DFT results

iridium (Ir) (space group No. 225), self-supporting film (orientation (110), thickness 0.68 nm), 5 atomic layers, with 9.5 N atoms/nm² adsorbed in an ordered layer on the top face, 300 K, current along [001]
functional: PBEsol + non-self-consistent spin-orbit coupling on rescaled r2SCAN geometries
remark: not checked against measurements
ballistic conductance per width: 6.88 G₀/nm
ballistic conductance per cross-sectional area: 0.786 ×10¹⁵ S/m²
ratio to the bulk's ballistic conductance per area: 0.404
ratio to the bulk's conductivity (at the same constant relaxation time): 0.151

molybdenum (Mo) (space group No. 229), self-supporting film (orientation (110), thickness 4.01 nm), 18 atomic layers, 300 K, current along [001]
functional: PBEsol on rescaled r2SCAN geometries
remark: not checked against measurements
ballistic conductance per width: 65.9 G₀/nm
ballistic conductance per cross-sectional area: 1.28 ×10¹⁵ S/m²
ratio to the bulk's ballistic conductance per area: 0.978
ratio to the bulk's conductivity (at the same constant relaxation time): 0.893

moly disilicide (MoSi2) (space group No. 139), self-supporting film (orientation (101), thickness 2.96 nm), 30 atomic layers, both faces Si-terminated and cut 0.99 Å above the next Mo layer, 300 K, current along [010]
functional: RPBE on rescaled r2SCAN geometries
remark: not checked against measurements
ballistic conductance per width: 9.97 G₀/nm
ballistic conductance per cross-sectional area: 0.258 ×10¹⁵ S/m²
ratio to the bulk's ballistic conductance per area: 2.32
ratio to the bulk's conductivity (at the same constant relaxation time): 1.59

AlIr (space group No. 221), self-supporting film (orientation (111), thickness 3.03 nm), 35 atomic layers, both faces Al-terminated, 300 K, current along [1-21]
functional: RPBE on rescaled r2SCAN geometries
remark: not checked against measurements
ballistic conductance per width: 11.7 G₀/nm
ballistic conductance per cross-sectional area: 0.296 ×10¹⁵ S/m²
ratio to the bulk's ballistic conductance per area: 0.906
ratio to the bulk's conductivity (at the same constant relaxation time): 0.742

copper (Cu) (space group No. 225), self-supporting film (orientation (111), thickness 0.62 nm), 3 atomic layers, with 9 O atoms/nm² adsorbed in an ordered layer on the top face, 300 K, current along [1-21]
functional: RPBE on rescaled r2SCAN geometries
remark: not checked against measurements; functionals differ widely on its moments
ballistic conductance per width (Fermi level shifted by -0.2 eV): 5.70 G₀/nm
ballistic conductance per width (Fermi level shifted by -0.1 eV): 6.68 G₀/nm
ballistic conductance per width (Fermi level shifted by +0.1 eV): 6.65 G₀/nm
ballistic conductance per width (Fermi level shifted by +0.2 eV): 6.70 G₀/nm

copper dialuminide (CuAl2) (space group No. 140), self-supporting film (orientation (110), thickness 3.11 nm), 29 atomic layers, both faces Al-terminated and cut 1.35 Å above the next Al layer, 300 K, current along [001]
functional: RPBE on rescaled r2SCAN geometries
remark: not checked against measurements
ballistic conductance per width (Fermi level shifted by -0.2 eV): 34.3 G₀/nm
ballistic conductance per width (Fermi level shifted by -0.1 eV): 36.9 G₀/nm
ballistic conductance per width (Fermi level shifted by +0.1 eV): 36.1 G₀/nm
ballistic conductance per width (Fermi level shifted by +0.2 eV): 34.0 G₀/nm

NiAl (space group Pm-3m), free-standing 0.61 nm thick (110) film, 3 atomic layers, with 8.6 O atoms/nm² adsorbed in an ordered layer on the top face, 300 K, current along [1-10]
functional: PBEsol on rescaled r2SCAN geometries
remark: not checked against measurements
ballistic conductance per width (Fermi level shifted by -0.2 eV): 2.56 G₀/nm
ballistic conductance per width (Fermi level shifted by -0.1 eV): 2.80 G₀/nm
ballistic conductance per width (Fermi level shifted by +0.1 eV): 3.28 G₀/nm
ballistic conductance per width (Fermi level shifted by +0.2 eV): 2.76 G₀/nm

scandium trialuminide (Al3Sc) (space group No. 221), self-supporting film (orientation (111), thickness 1.18 nm), 5 atomic layers, with 3.5 F atoms/nm² adsorbed in an ordered layer on the top face, 300 K, current along [1-21]
functional: RPBE on rescaled r2SCAN geometries
remark: not checked against measurements
ballistic conductance per width (Fermi level shifted by -0.2 eV): 5.41 G₀/nm
ballistic conductance per width (Fermi level shifted by -0.1 eV): 4.22 G₀/nm
ballistic conductance per width (Fermi level shifted by +0.1 eV): 4.61 G₀/nm
ballistic conductance per width (Fermi level shifted by +0.2 eV): 4.88 G₀/nm

nickel monosilicide (NiSi) (space group No. 62), self-supporting film (orientation (010), thickness 0.67 nm), 4 atomic layers, with 3.5 H atoms/nm² adsorbed in an ordered layer on the top face, 300 K, current along [100]
functional: RPBE on rescaled r2SCAN geometries
remark: not checked against measurements
ballistic conductance per width (Fermi level shifted by -0.2 eV): 3.60 G₀/nm
ballistic conductance per width (Fermi level shifted by -0.1 eV): 3.85 G₀/nm
ballistic conductance per width (Fermi level shifted by +0.1 eV): 4.23 G₀/nm
ballistic conductance per width (Fermi level shifted by +0.2 eV): 4.94 G₀/nm

ruthenium monoaluminide (RuAl) (space group No. 221), self-supporting film (orientation (110), thickness 1.05 nm), 5 atomic layers, with 7.9 O atoms/nm² adsorbed in an ordered layer on the top face, 300 K, current along [1-10]
functional: RPBE on rescaled r2SCAN geometries
remark: not checked against measurements; functionals differ widely on its moments
ballistic conductance per width (Fermi level shifted by -0.2 eV): 11.2 G₀/nm
ballistic conductance per width (Fermi level shifted by -0.1 eV): 10.8 G₀/nm
ballistic conductance per width (Fermi level shifted by +0.1 eV): 9.38 G₀/nm
ballistic conductance per width (Fermi level shifted by +0.2 eV): 7.82 G₀/nm

osmium (Os) (space group No. 194), self-supporting film (orientation (11-20), thickness 0.69 nm), 5 atomic layers, 300 K, current along [1-100]
functional: PBEsol + non-self-consistent spin-orbit coupling on rescaled r2SCAN geometries
remark: not checked against measurements
ballistic conductance per width (Fermi level shifted by -0.2 eV): 5.00 G₀/nm
ballistic conductance per width (Fermi level shifted by -0.1 eV): 5.71 G₀/nm
ballistic conductance per width (Fermi level shifted by +0.1 eV): 6.14 G₀/nm
ballistic conductance per width (Fermi level shifted by +0.2 eV): 5.84 G₀/nm

metallic rhodium (Rh) (space group No. 225), self-supporting film (orientation (110), thickness 2.29 nm), 17 atomic layers, 300 K, current along [001]
functional: RPBE on rescaled r2SCAN geometries
remark: not checked against measurements; functionals differ widely on its moments
ballistic conductance per width (Fermi level shifted by -0.2 eV): 38.5 G₀/nm
ballistic conductance per width (Fermi level shifted by -0.1 eV): 41.3 G₀/nm
ballistic conductance per width (Fermi level shifted by +0.1 eV): 48.9 G₀/nm
ballistic conductance per width (Fermi level shifted by +0.2 eV): 52.1 G₀/nm

cobalt monosilicide (CoSi) (space group No. 198), self-supporting film (orientation (100), thickness 1.75 nm), 32 atomic layers, both faces Co/Si-terminated and cut 0.87 Å above the next Co/Si layer, 300 K, current along the more conductive in-plane <100> axis
functional: r2SCAN
remark: not checked against measurements; magnetic here, unlike the bulk, perhaps spuriously; functionals differ widely on its moments
ballistic conductance per width (Fermi level shifted by -0.2 eV): 5.08 G₀/nm
ballistic conductance per width (Fermi level shifted by -0.1 eV): 3.99 G₀/nm
ballistic conductance per width (Fermi level shifted by +0.1 eV): 5.08 G₀/nm
ballistic conductance per width (Fermi level shifted by +0.2 eV): 4.98 G₀/nm

elemental silver (Ag) (space group No. 225), self-supporting film (orientation (110), thickness 1.16 nm), 8 atomic layers, 300 K, current along [001]
functional: RPBE on rescaled r2SCAN geometries
remark: not checked against measurements
ballistic conductance per width (Fermi level shifted by -0.2 eV): 10.9 G₀/nm
ballistic conductance per width (Fermi level shifted by -0.1 eV): 11.2 G₀/nm
ballistic conductance per width (Fermi level shifted by +0.1 eV): 11.0 G₀/nm
ballistic conductance per width (Fermi level shifted by +0.2 eV): 11.1 G₀/nm

rhodium aluminide (RhAl) (space group No. 221), self-supporting film (orientation (110), thickness 1.05 nm), 5 atomic layers, with 8 H atoms/nm² adsorbed in an ordered layer on the top face, 300 K, current along [001]
functional: RPBE on rescaled r2SCAN geometries
remark: not checked against measurements
ballistic conductance per width (Fermi level shifted by -0.2 eV): 8.49 G₀/nm
ballistic conductance per width (Fermi level shifted by -0.1 eV): 8.00 G₀/nm
ballistic conductance per width (Fermi level shifted by +0.1 eV): 7.13 G₀/nm
ballistic conductance per width (Fermi level shifted by +0.2 eV): 7.22 G₀/nm

titanium mononitride (TiN) (space group No. 225), self-supporting film (orientation (110), thickness 1.8 nm), 12 atomic layers, 300 K, current along [001]
functional: PBEsol on rescaled r2SCAN geometries
remark: not checked against measurements; functionals differ widely on its moments
ballistic conductance per width (Fermi level shifted by -0.2 eV): 21.3 G₀/nm
ballistic conductance per width (Fermi level shifted by -0.1 eV): 22.2 G₀/nm
ballistic conductance per width (Fermi level shifted by +0.1 eV): 23.7 G₀/nm
ballistic conductance per width (Fermi level shifted by +0.2 eV): 23.7 G₀/nm